* Cr2PtZn (space group P4/mmm): GGA-PBE density 10.74 g/cm³, energy above competing phases 110 meV/atom, cohesive energy 3.89 eV/atom, states at Fermi level 0.29 per eV per atom
* LiCuF4 (space group P21/c): r²SCAN density 3.69 g/cm³, energy above competing phases 56 meV/atom, cohesive energy 3.63 eV/atom
* LiCa2AlSn2 (space group P21/m), no spin: GGA-PBE density 3.87 g/cm³, cohesive energy 3.06 eV/atom, states at Fermi level 0.18 per eV per atom
* Ca2NiGe2 (space group C2/c), no spin: r²SCAN density 4.51 g/cm³, cohesive energy 3.86 eV/atom, states at Fermi level 0.60 per eV per atom
* Zr6Pd2Pt (space group I4/mcm): r²SCAN density 8.72 g/cm³, energy above competing phases 7 meV/atom, cohesive energy 5.93 eV/atom, states at Fermi level 1.04 per eV per atom
* V6AlP (space group F4132): GGA-PBE density 5.75 g/cm³, energy above competing phases 16 meV/atom, cohesive energy 5.30 eV/atom, states at Fermi level 1.45 per eV per atom
* KTl3Cl4 (space group Im-3m): r²SCAN+rVV10 density 6.10 g/cm³, energy above competing phases 9 meV/atom, cohesive energy 3.13 eV/atom
* Lu2Au2Sn (space group P42/mnm): GGA-PBE density 12.66 g/cm³, energy above competing phases 14 meV/atom, cohesive energy 4.33 eV/atom, states at Fermi level 0.30 per eV per atom